SmMoN3 in R3c by HSE -> ΔE<sub>f</sub> -0.85 eV atom⁻¹
MnCuTeO<sub>6</sub> in C2 by r2SCAN+U -> ΔE<sub>f</sub> -1.28 eV atom⁻¹
W<sub>11</sub>OsAl<sub>8</sub>O<sub>48</sub> in P1 by r²SCAN -> ΔE<sub>f</sub> -2.50 eV atom⁻¹
SnCaO<sub>3</sub> in R-3 by r²SCAN -> ΔE<sub>f</sub> -2.49 eV atom⁻¹
CuSbSe in Pnma by r²SCAN -> ΔE<sub>f</sub> -0.17 eV atom⁻¹
AuPdSb<sub>3</sub> in Pm by r²SCAN -> ΔE<sub>f</sub> -0.10 eV atom⁻¹
Ni2Pt3 in P-1 by r²SCAN -> ΔE<sub>f</sub> -0.09 eV atom⁻¹
W<sub>2</sub>LuNaO<sub>8</sub> in I-4 by r²SCAN -> ΔE<sub>f</sub> -2.71 eV atom⁻¹
Pd<sub>2</sub>Ca<sub>2</sub>Sb in Immm by GGA-PBEsol -> ΔE<sub>f</sub> -0.86 eV atom⁻¹
V<sub>9</sub>Hf<sub>7</sub>Si<sub>8</sub> in P4mm by r²SCAN -> ΔE<sub>f</sub> -0.73 eV atom⁻¹
α-YSF in P4/nmm by r²SCAN -> ΔE<sub>f</sub> -3.35 eV atom⁻¹
Ta<sub>2</sub>CaO<sub>6</sub> in Pnma by HSE -> ΔE<sub>f</sub> -3.12 eV atom⁻¹
KTa2W2N5 in P-6m2 by GGA-PBEsol -> ΔE<sub>f</sub> -0.89 eV atom⁻¹
TbCu2Si2 in I4/mmm by r²SCAN -> ΔE<sub>f</sub> -0.65 eV atom⁻¹
BeSiN2 in P-4m2 by r²SCAN -> ΔE<sub>f</sub> -1.38 eV atom⁻¹
Fe3GaB in R-3m by r²SCAN -> ΔE<sub>f</sub> 0.04 eV atom⁻¹
YCo3B2 in P6/mmm by r²SCAN -> ΔE<sub>f</sub> -0.40 eV atom⁻¹
Ir<sub>17</sub>Nb<sub>2</sub>Cs in P-3m1 by r²SCAN -> ΔE<sub>f</sub> 0.10 eV atom⁻¹
Sr2YFe3O8 in P4/mmm by r2SCAN+U -> ΔE<sub>f</sub> -2.58 eV atom⁻¹
Gd2Zr2O7 in Fd-3m by r²SCAN -> ΔE<sub>f</sub> -3.75 eV atom⁻¹
In<sub>5</sub>Rh<sub>6</sub>Li in C2/m by r²SCAN -> ΔE<sub>f</sub> -0.51 eV atom⁻¹
Ga<sub>10</sub>ZnPdTi<sub>4</sub> in P4/mmm by r²SCAN -> ΔE<sub>f</sub> -0.46 eV atom⁻¹
Al<sub>2</sub>GaN<sub>3</sub> in Cmc2<sub>1</sub> by HSE -> ΔE<sub>f</sub> -1.19 eV atom⁻¹
half-Heusler IrHfAs by r²SCAN -> ΔE<sub>f</sub> -1.02 eV atom⁻¹
Rh<sub>4</sub>CsGeSiAs in P4/nmm by r²SCAN -> ΔE<sub>f</sub> -0.64 eV atom⁻¹
TiKON in Pca2<sub>1</sub> by r2SCANh -> ΔE<sub>f</sub> -2.02 eV atom⁻¹
Y<sub>4</sub>Si<sub>9</sub> in P1 by r2SCAN+rVV10 -> ΔE<sub>f</sub> -0.55 eV atom⁻¹
AlNa<sub>3</sub>Te<sub>3</sub> in Cmce by r2SCAN+rVV10 -> ΔE<sub>f</sub> -0.94 eV atom⁻¹
La<sub>2</sub>Ba<sub>9</sub>S<sub>12</sub> in C2/m by r2SCAN+rVV10 -> ΔE<sub>f</sub> -2.42 eV atom⁻¹
NaBa4Cu3S4F4 in P-42m by HSE -> ΔE<sub>f</sub> -2.29 eV atom⁻¹
In12AlP13 in R3 by HSE -> ΔE<sub>f</sub> -0.36 eV atom⁻¹
Ti<sub>5</sub>B<sub>2</sub>C<sub>3</sub> in Cmmm by r²SCAN -> ΔE<sub>f</sub> -0.96 eV atom⁻¹